HSE06 gives NbAsP (C2/m, monoclinic) (+3.6% shear strain between [001] and [010]) an E(ε) − E(0) of 8.040 meV/atom and a τ of 4.238 GPa.

PET-OMat-S (machine-learned potential) gives CuAgHgSnSe2Te2 (C2, monoclinic) (+0.8% biaxial strain in the (010) plane) an E(ε) − E(0) of 0.509 meV/atom and an average in-plane normal stress (+ tensile, − compressive) of 0.326 GPa.